| formula | symmetry | theory | theoretical band gap [eV] | measured |
|---|---|---|---|---|
| tetragonal RhPb$_2$ | I4/mmm | DFT-r2SCAN | 0.00 | RhPb2 (C16, I4/mcm): band gap 0 eV (a metal, no gap) |
| tetragonal Cs$_3$AuI$_2$ | I4/mmm | r2SCAN+rVV10 | 3.09 | - |
| tetragonal MgGe | P4/mmm | DFT-r2SCAN | 0.00 | - |
| trigonal Cs$_8$Hf$_4$AsF$_{21}$ | P3m1 | PBE0 | 3.67 | - |
| Li9Br7Cl2 | Fm-3m | r2SCAN+rVV10 | 5.94 | - |
| monoclinic AuC$_4$N$_3$ | P2$_1$/m | DFT-HSE06 | 3.15 | - |
| orthorhombic Ca$_2$Mg$_4$Zn$_5$ | Ibam | DFT-PBEsol | 0.00 | - |
| rhombohedral magnesium orthostannate | R3m | DFT-HSE06 | 2.74 | - |